Computed values

grain boundary diffusion of B along the Σ5 (310)[001] symmetric tilt grain boundary in fcc Cu was studied in DFT-r2SCAN (remark: this method missed its lab check), where its segregation energy relative to the most stable site in bulk Cu (negative = favourable) equals -1.65 eV.